DFT results

According to r2SCAN, CaAu10Zn2 [Fmmm] has a bulk modulus of 118 GPa.